Computed values

With r2SCAN+rVV10, we obtain for a neutral S atom on Si's site in clean Ge-terminated Si(001)-(2×1) (periodic surface cell, 2.36 nm²) (remark: includes a rearrangement of the surface) a mean length of the S atom's bonds to the host (in the fourth atomic layer (under a dimer row)) of 2.30 Å.